First-principles data

Q: What does DFT-r2SCAN give for the Ni-Pd-Pt compound Ni5Pd4Pt [P4/mmm, tetragonal]?
A: The formation energy from the elements is 0.0 eV/atom.

Q: What does r2SCAN+rVV10 give for C2HCl5 [P21/c, monoclinic]?
A: The electron m* (∥ b) is 2.3 m_0, the conduction-band effective mass at 20° from the a axis is 2.7 m_0 and the m_e* along [101] is 3.7 m_0.

Task: estimate the DFT-r2SCAN result for Ag3TeF7 [Cmc21, orthorhombic].
Answer: number of electrons in occupied 2p states per F atom 5.6 and occupied F 2p band center relative to the valence band maximum -4.47 eV

Q: What does DFT-r2SCAN give for Zr3NiIr2ZnGa2 [Amm2, orthorhombic]?
A: The absorptive part of the interband relative permittivity at 3 eV is 16 and the absorptive part of the interband relative permittivity at 5 eV is 12.